First-principles data

Task: estimate the DFT-r2SCAN result for AlB2N2P (P3m1).
Answer: computed band-gap energy 1.11 eV